{"compound": "diamond-cubic Ge", "space_group": "Fd-3m", "system": "O_Ge, at the measured lattice, charge -2, Cs symmetry", "method": "r²SCAN", "average O–Ge bond length (2 bonds of the defect O, 64-site supercell, single k-point) [angstrom]": 1.827, "net spin magnetic moment [μB]": 0}